Crystal	Symmetry	Functional	Stiffness matrix element C13 [GPa]	Stiffness matrix element C33 [GPa]	Stiffness matrix element C44 [GPa]	ν_VRH	Polycrystalline longitudinal sound velocity [km/s]	Transverse acoustic velocity v_T in polycrystalline form [km/s]
ordered Mg0.25Hg0.25Zn0.5Te	P3m1	PBEsol	27.55	82.02	13.41	0.331	3.343	1.680